When Sn on the As site in alpha-arsenic(III) telluride [C2/m] (on the 4i site with 6 Te neighbours at a mean 2.87 Å) is calculated with DD-RSH-CAM, the shortest Sn–Te bond length, q = +1 is 2.87 Å, the off-center displacement of Sn (charge state +1) is 0.13 Å, the shortest Sn–Te bond length, q = 0 is 2.93 Å, the off-center displacement of Sn (charge state 0) is 0.01 Å, the shortest Sn–Te bond length, q = -1 is 2.98 Å and the off-center displacement of Sn (charge state -1) is 0.10 Å.